Simulation summary

HSE03 gives RbMg4ScAs4 in P2/m (under biaxial strain of +1% in the (001) plane) a computed bandgap of 1.0 eV.

GGA-PBEsol predicts that InGa2P2As in P3m1 (P = 4 GPa) (remark: without LO-TO splitting) has a top zone-centre optical mode of 372 1/cm.